First-principles data

Within r²SCAN, ZrTi2Nb (Pmm2) is found to have an energy of formation of 0.11 eV per atom.
Within r²SCAN, Sr₂NiGa₅Si (Cmcm) is found to have an energy of formation of -0.49 eV per atom.
As measured, InN (P63mc) has a formation enthalpy of -4.2 kcal/mol (298 K). Within r²SCAN, zinc blende indium nitride is found to have an energy of formation of -0.09 eV per atom.
Within r²SCAN, HfFeP (Pnma) (no spin) is found to have an energy of formation of -0.92 eV per atom.
SrCuFeO₃ (Cmce) was studied in r2SCAN+U, where its energy of formation equals -1.90 eV per atom.
Within r²SCAN, AgCuAl₂S₄ (Pc) is found to have an energy of formation of -0.92 eV per atom.
Within r²SCAN, ordered CaSn₀.₅Si₀.₅Te₃ (Pnma) is found to have an energy of formation of -0.72 eV per atom.
Hf2C (P42/mnm) was studied in r²SCAN, where its energy of formation equals -0.70 eV per atom.
Within r2SCANh, Ag₂RuCO₂F₆ (P1̄) is found to have an energy of formation of -1.61 eV per atom.
Au₂Sn₃ (P6₃/mmc) (no spin) was studied in r²SCAN, where its energy of formation equals -0.10 eV per atom.
Measurements on BeO (α, P63mc) find a formation enthalpy of -145.4 kcal/mol (298 K). BeO (F-43m) was studied in r²SCAN, where its energy of formation equals -2.97 eV per atom.
magnesium tin nitride (R3̄m) was studied in r2SCAN+rVV10, where its energy of formation equals -0.52 eV per atom.
Within r2SCAN+rVV10, LaCu₃Sb₂ (P4/nmm) is found to have an energy of formation of -0.50 eV per atom.
Within r²SCAN, Ga₂IrO₅ (C2/m) is found to have an energy of formation of -1.58 eV per atom.
Within r²SCAN, Cs3SI (Pnma) is found to have an energy of formation of -1.40 eV per atom.
Within r2SCAN+rVV10, ordered CdAl₂Sn₀.₅Ge₀.₅As₄ (P4̄2m) is found to have an energy of formation of -0.37 eV per atom.